Crystal; Symmetry; System; Functional; Remark; Result
NaLiZnO₂; #156; -; r²SCAN; -; hole mass (harmonic mean over directions) 1.131 m_e
RbAgSiBr₆; #149; -; LDA; doubtful; hole mass (harmonic mean over directions) 2.511 m_e
NaGeBiTe₃; #156; under uniaxial strain of +2% in the [0001] direction, other dimensions fixed; rMGGAC; -; hole mass (harmonic mean over directions) 0.581 m_e
titanite-type CaGe₂O₅; #15; at 16 GPa; LDA; -; hole mass (harmonic mean over directions) 2.691 m_e
Pb₃Ge₅Se₂Te₆; #8; [100] axis strained uniaxially by +1%; r²SCAN; doubtful; hole mass (harmonic mean over directions) 0.299 m_e
Na₂ZnTiTe₄; #82; -; r²SCAN; -; hole mass (harmonic mean over directions) 0.879 m_e
C₆H₈O₄; #2; -; r2SCAN+D3(BJ); -; hole mass (harmonic mean over directions) 3.742 m_e
palmierite-type Ba₃Nb₂O₈; #166; biaxially strained by +0.5% in the (0001) plane; GGA-PBEsol; -; "hole mass (harmonic mean over directions) 1.559 m_e; energy relative to the unstrained cell 0.123 meV/atom; mean in-plane stress, positive in tension 0.468 GPa"